Simulation summary

The reaction Ta-N + CH3OH → Ta-OCH3 + H-N of one molecule with one Ta-N bond in Ta3N5 in non-crystalline form (before the molecule is introduced, representative 2.2 Å Ta–N bond, attacked Ta with 6 N neighbours, leaving N with 4 Ta at 97°, 112°, 122° to the bond) was studied in r2SCAN+rVV10 (remark: a learned potential made the glass), where its q_Bader(attacked Ta) equals 2.64 e and its net Bader charge on the departing N equals -1.58 e.